Computed values

| Formula | System | Functional | Remark | Result |
|---|---|---|---|---|
| ZrO$_{2}$, polar orthorhombic phase (Pca21) | (101) film at +3% biaxial strain, single domain, axis 1 the long one and 3 along the polarization as counted from fluorite | r2SCAN | not checked against measurements | e31 piezoelectric coefficient -6.69 C/m2; e32 piezoelectric coefficient -4.66 C/m2; e15 piezoelectric coefficient -0.41 C/m2; e24 piezoelectric coefficient 0.77 C/m2 |
| wurtzite GaN with 12.5% Li and 25% Ti on the cation sublattice | stress-free, one quasi-random Ga30Ti12Li6N48 cell, single domain | r2SCAN | not checked against measurements | e31 piezoelectric coefficient -0.37 C/m2; e15 piezoelectric coefficient -0.12 C/m2; piezoelectric modulus e$_{31}$,f of a laterally clamped film -0.87 C/m2 |
| polar Pca2₁ phase of ZrO$_{2}$ with 12.5 cat.% Tm and compensating vacancies on 3.12% of O sites | stress-free, one quasi-random Zr28Tm4O62 cell, single domain, axis 1 the long one and 3 along the polarization as counted from fluorite | LDA | not checked against measurements; the polar phase is strongly distorted | e31 piezoelectric coefficient 0.79 C/m2; e32 piezoelectric coefficient -0.85 C/m2; e15 piezoelectric coefficient 0.11 C/m2; e24 piezoelectric coefficient 0.91 C/m2 |
| polar orthorhombic (Pca21) ZrO2 with Gd on 12.5% of the cation sites and compensating vacancies on 3.12% of the O sites | (111) film at 0% biaxial strain, one quasi-random Zr28Gd4O62 cell, single domain, axis 1 the long one and 3 along the polarization as counted from fluorite | LDA | not checked against measurements; a more distorted form of the stress-free polar phase is lower | e31 piezoelectric coefficient 2.85 C/m2; e32 piezoelectric coefficient -0.73 C/m2; e15 piezoelectric coefficient 0.21 C/m2; e24 piezoelectric coefficient 1.04 C/m2 |
| polar Pca2₁ phase of ZrO$_{2}$ with 12.5 cat.% Sb and compensating vacancies on 3.12% of O sites | stress-free, one quasi-random Zr28Sb4O62 cell, single domain, axis 1 the long one and 3 along the polarization as counted from fluorite | PBEsol | not checked against measurements | e31 piezoelectric coefficient -1.95 C/m2; e32 piezoelectric coefficient -1.95 C/m2; e15 piezoelectric coefficient -0.61 C/m2; e24 piezoelectric coefficient 0.76 C/m2 |
| wurtzite AlN with Sc on 41.7% of the cation sites | (0001) film at +3% biaxial strain, one quasi-random Al28Sc20N48 cell, single domain | r2SCAN | not checked against measurements | e31 piezoelectric coefficient -0.81 C/m2; e15 piezoelectric coefficient -0.04 C/m2; piezoelectric modulus e$_{31}$,f of a laterally clamped film -5.83 C/m2 |
| Gd–Si co-doped polar o-phase HfO$_{2}$ (Pca2_1) with Gd on 12.5% and Si on 6.25% of cation sites, compensated by vacancies on 3.12% of O sites | stress-free, one quasi-random Hf26Gd4Si2O62 cell, single domain, axis 1 the long one and 3 along the polarization as counted from fluorite | r2SCAN+rVV10 | not checked against measurements; the polar phase is strongly distorted | e31 piezoelectric coefficient -5.61 C/m2; e32 piezoelectric coefficient -4.20 C/m2; e15 piezoelectric coefficient -0.08 C/m2; e24 piezoelectric coefficient 0.60 C/m2 |
| wurtzite Al$_{0.67}$Sc$_{0.33}$N with 8.33% Y on the cation sublattice | (0001) film at +3% biaxial strain, one quasi-random Al28Sc16Y4N48 cell, single domain | r2SCAN | not checked against measurements | e31 piezoelectric coefficient -0.69 C/m2; e15 piezoelectric coefficient -0.08 C/m2; piezoelectric modulus e$_{31}$,f of a laterally clamped film -4.00 C/m2 |
| polar Pca2₁ phase of ZrO$_{2}$ with 6.25 cat.% Ga and compensating vacancies on 1.56% of O sites | (001) film at -2% biaxial strain, one quasi-random Zr30Ga2O63 cell, single domain, axis 1 the long one and 3 along the polarization as counted from fluorite | r2SCAN | not checked against measurements | e31 piezoelectric coefficient -0.32 C/m2; e32 piezoelectric coefficient -1.99 C/m2; e15 piezoelectric coefficient 0.02 C/m2; e24 piezoelectric coefficient 1.08 C/m2 |
| polar orthorhombic (space group No. 29) ZrO$_{2}$ with Ge on 6.25% of cation sites and uncompensated V_O on 3.12% of the O sublattice | stress-free, one quasi-random Zr30Ge2O62 cell, single domain, axis 1 the long one and 3 along the polarization as counted from fluorite | HSE06 | not checked against measurements | e31 piezoelectric coefficient -1.96 C/m2; e32 piezoelectric coefficient -1.78 C/m2; e15 piezoelectric coefficient -0.39 C/m2; e24 piezoelectric coefficient 0.56 C/m2 |
| Y–Si co-doped polar o-phase ZrO$_{2}$ (Pca2_1) with Y on 6.25% and Si on 3.12% of cation sites, compensated by vacancies on 1.56% of O sites | stress-free, one quasi-random Zr29Y2SiO63 cell, single domain, axis 1 the long one and 3 along the polarization as counted from fluorite | LDA | not checked against measurements | e31 piezoelectric coefficient -0.09 C/m2; e32 piezoelectric coefficient -1.19 C/m2; e15 piezoelectric coefficient 0.17 C/m2; e24 piezoelectric coefficient 0.89 C/m2 |
| wurtzite GaN with 25% Ca and 12.5% Ta on the cation sublattice | stress-free, one quasi-random Ga30Ca12Ta6N48 cell, single domain | LDA | not checked against measurements | e31 piezoelectric coefficient -0.75 C/m2; e15 piezoelectric coefficient -0.45 C/m2; piezoelectric modulus e$_{31}$,f of a laterally clamped film -1.06 C/m2 |
| polar Pca2₁ phase of ZrO$_{2}$ with 9.38 cat.% Sc and 9.38 cat.% V | stress-free, one quasi-random Zr26Sc3V3O64 cell, single domain, axis 1 the long one and 3 along the polarization as counted from fluorite | PBEsol | not checked against measurements | e31 piezoelectric coefficient -1.00 C/m2; e32 piezoelectric coefficient -1.13 C/m2; e15 piezoelectric coefficient -0.41 C/m2; e24 piezoelectric coefficient 0.55 C/m2 |
| wurtzite GaN with B on 12.5% of the cation sites | stress-free, one quasi-random Ga42B6N48 cell, single domain | HSE06 | not checked against measurements | e31 piezoelectric coefficient -0.30 C/m2; e15 piezoelectric coefficient -0.19 C/m2; piezoelectric modulus e$_{31}$,f of a laterally clamped film -0.40 C/m2 |
| polar Pca2₁ phase of Hf$_{0.5}$Zr$_{0.5}$O$_{2}$ with 6.25 cat.% Ge and 6.25 cat.% Ti | stress-free, one quasi-random Hf14Zr14Ge2Ti2O64 cell, single domain, axis 1 the long one and 3 along the polarization as counted from fluorite | PBEsol | not checked against measurements | e31 piezoelectric coefficient -3.02 C/m2; e32 piezoelectric coefficient -2.16 C/m2; e15 piezoelectric coefficient -0.46 C/m2; e24 piezoelectric coefficient 0.89 C/m2 |
| wurtzite AlN with 16.7% B on the cation sublattice | (0001) film at -2% biaxial strain, one quasi-random Al40B8N48 cell, single domain | PBEsol | not checked against measurements; linear only in small strains | e31 piezoelectric coefficient -0.67 C/m2; e15 piezoelectric coefficient -0.42 C/m2; piezoelectric modulus e$_{31}$,f of a laterally clamped film -0.85 C/m2 |
| wurtzite GaN with Sb on 25% of the cation sites | stress-free, one quasi-random Ga36Sb12N48 cell, single domain | LDA | not checked against measurements; the gap is narrow, which makes responses unsure | e31 piezoelectric coefficient 0.30 C/m2; e15 piezoelectric coefficient -0.28 C/m2; piezoelectric modulus e$_{31}$,f of a laterally clamped film 0.43 C/m2 |
| wurtzite AlN with Mg on 16.7% of the cation sites and Ti on 16.7% of the cation sites | (0001) film at +3% biaxial strain, one quasi-random Al32Mg8Ti8N48 cell, single domain | r2SCAN+rVV10 | not checked against measurements | e31 piezoelectric coefficient -0.47 C/m2; e15 piezoelectric coefficient -0.05 C/m2; piezoelectric modulus e$_{31}$,f of a laterally clamped film -2.92 C/m2 |
| Al$_{0.67}$Sc$_{0.33}$N (wurtzite), Hf content 12.5% of cation sites, compensating cation vacancies 4.17% of cation sites | stress-free, one quasi-random Al24Sc16Hf6N48 cell, single domain | r2SCAN+rVV10 | not checked against measurements | e31 piezoelectric coefficient -0.75 C/m2; e15 piezoelectric coefficient -0.11 C/m2; piezoelectric modulus e$_{31}$,f of a laterally clamped film -3.45 C/m2 |
| wurtzite GaN with 33.3% Sb on the cation sublattice | stress-free, one quasi-random Ga32Sb16N48 cell, single domain | LDA | not checked against measurements | e31 piezoelectric coefficient -0.58 C/m2; e15 piezoelectric coefficient -0.03 C/m2; piezoelectric modulus e$_{31}$,f of a laterally clamped film -0.19 C/m2 |
| polar Pca2₁ phase of HfO$_{2}$ with 12.5 cat.% Ga and 12.5 cat.% Nb | stress-free, one quasi-random Hf24Ga4Nb4O64 cell, single domain, axis 1 the long one and 3 along the polarization as counted from fluorite | PBEsol | not checked against measurements | e31 piezoelectric coefficient -3.28 C/m2; e32 piezoelectric coefficient -2.05 C/m2; e15 piezoelectric coefficient -0.58 C/m2; e24 piezoelectric coefficient 0.85 C/m2 |
| polar Pca2₁ phase of ZrO$_{2}$ with 9.38 cat.% Mg and compensating vacancies on 4.69% of O sites | stress-free, one quasi-random Zr29Mg3O61 cell, single domain, axis 1 the long one and 3 along the polarization as counted from fluorite | HSE06 | not checked against measurements; a more distorted form of the stress-free polar phase is lower | e31 piezoelectric coefficient -0.51 C/m2; e32 piezoelectric coefficient -0.97 C/m2; e15 piezoelectric coefficient 0.09 C/m2; e24 piezoelectric coefficient 0.78 C/m2 |
| polar orthorhombic (Pca21) ZrO2 with Gd on 6.25% of the cation sites, Ga on 6.25% of the cation sites and compensating vacancies on 3.12% of the O sites | stress-free, one quasi-random Zr28Gd2Ga2O62 cell, single domain, axis 1 the long one and 3 along the polarization as counted from fluorite | r2SCAN+rVV10 | not checked against measurements | e31 piezoelectric coefficient 0.57 C/m2; e32 piezoelectric coefficient -3.76 C/m2; e15 piezoelectric coefficient 0.24 C/m2; e24 piezoelectric coefficient 0.94 C/m2 |
| polar orthorhombic (Pca21) HfO2 with Sc on 9.38% of the cation sites and P on 9.38% of the cation sites | stress-free, one quasi-random Hf26Sc3P3O64 cell, single domain, axis 1 the long one and 3 along the polarization as counted from fluorite | HSE06 | not checked against measurements | e31 piezoelectric coefficient -1.86 C/m2; e32 piezoelectric coefficient -1.20 C/m2; e15 piezoelectric coefficient -0.20 C/m2; e24 piezoelectric coefficient 0.63 C/m2 |